rev-vdW-DF2 gives C2H2(a) → 2 CH(a) over Ru(10-11) a transition-state C–C bond length for the bond being broken of 1.82 Å, a magnitude of the imaginary vibrational wavenumber at the saddle point, slab kept rigid of 365 cm^-1, a net atomic Bader charges summed over the adsorbate in the transition state of -0.85 e and a ZPE correction to E_a,fwd of -0.06 eV.
rev-vdW-DF2 gives the reaction C2H2* → 2 CH* on Si-terminated TaSi2(10-12) a transition-state C–C bond length for the bond being broken of 1.79 Å, a magnitude of the imaginary vibrational wavenumber at the saddle point, slab kept rigid of 404 cm^-1, a net atomic Bader charges summed over the adsorbate in the transition state of -2.14 e and a ZPE correction to E_a,fwd of -0.10 eV.
rev-vdW-DF2 gives the reaction C2H4* → 2 CH2* on Ir(211) a transition-state C–C bond length for the bond being broken of 2.05 Å, a magnitude of the imaginary vibrational wavenumber at the saddle point, slab kept rigid of 448 cm^-1, a net atomic Bader charges summed over the adsorbate in the transition state of -0.25 e and a ZPE correction to E_a,fwd of -0.07 eV.
rev-vdW-DF2 gives CCHCHCHC* decomposition to CHCHCHC* and C* over Si/Ti-terminated TiSi2(131) (C54 phase, a < b < c) a transition-state C–C bond length for the bond being broken of 2.35 Å, a magnitude of the imaginary vibrational wavenumber at the saddle point, slab kept rigid of 202 cm^-1, a net atomic Bader charges summed over the adsorbate in the transition state of -4.17 e and a ZPE correction to E_a,fwd of -0.10 eV.
rev-vdW-DF2 gives the CC(O)CO* fragmentation step giving CCO* + CO* on an Mo(111) slab a transition-state C–C bond length for the bond being broken of 1.88 Å, a magnitude of the imaginary vibrational wavenumber at the saddle point, slab kept rigid of 305 cm^-1, a net atomic Bader charges summed over the adsorbate in the transition state of -2.61 e and a ZPE correction to E_a,fwd of -0.07 eV.
rev-vdW-DF2 predicts that scission of surface-bound CCCC into surface-bound CCC and a carbon adatom on the Al/Co termination of CoAl(110) has a transition-state C–C bond length for the bond being broken of 2.00 Å, a magnitude of the imaginary vibrational wavenumber at the saddle point, slab kept rigid of 366 cm^-1, a net atomic Bader charges summed over the adsorbate in the transition state of -2.97 e and a ZPE correction to E_a,fwd of -0.06 eV.
rev-vdW-DF2 predicts that the reaction star-C4* → CCC* + C* on Rh(211) (star-C4: three bare carbon atoms around a fourth) has a transition-state C–C bond length for the bond being broken of 1.85 Å, a magnitude of the imaginary vibrational wavenumber at the saddle point, slab kept rigid of 389 cm^-1, a net atomic Bader charges summed over the adsorbate in the transition state of -1.14 e and a ZPE correction to E_a,fwd of -0.06 eV.
rev-vdW-DF2 gives CH2CH(ads) → CH2(ads) + CH(ads) on mixed-terminated (N/Ti) TiN(100) a transition-state C–C bond length for the bond being broken of 2.95 Å, a magnitude of the imaginary vibrational wavenumber at the saddle point, slab kept rigid of 102 cm^-1, a net atomic Bader charges summed over the adsorbate in the transition state of -0.74 e and a ZPE correction to E_a,fwd of -0.11 eV.